{"compound": "BaSiF6", "space_group": "R-3", "system": "on the lattice of SrSiF6", "method": "HSE", "remark": "doubtful: it relaxed to a cell whose proportions differ from the given one's by over 8%", "conduction-band effective mass [mₑ]": 0.56}
{"compound": "C6H10S2", "space_group": "P21/c", "system": "+1.5% biaxial strain in the (001) plane, other dimensions held", "method": "HISS", "conduction-band effective mass [mₑ]": 0.85}
{"compound": "NaCu2VTe4", "space_group": "P-42m, tetragonal", "method": "vdW-DF3-opt1", "conduction-band effective mass [mₑ]": 1.95}
{"compound": "delafossite LaCuO2", "method": "GGA-PBEsol", "conduction-band effective mass [mₑ]": 0.74}
{"compound": "AgAlO2", "space_group": "Pna21", "method": "LAK", "conduction-band effective mass [mₑ]": 0.39}
{"compound": "Sr2NiPtO6", "space_group": "P-3m1, trigonal", "method": "LDA+U", "conduction-band effective mass [mₑ]": 1.19}
{"compound": "BeMg3SeTe3", "space_group": "Amm2, orthorhombic", "method": "GGA-PBEsol", "conduction-band effective mass [mₑ]": 0.23}
{"compound": "PtZnPb2O6", "space_group": "R3, rhombohedral", "method": "r²SCAN", "remark": "doubtful: the gap is so narrow that the bands may be inverted", "conduction-band effective mass [mₑ]": 0.89}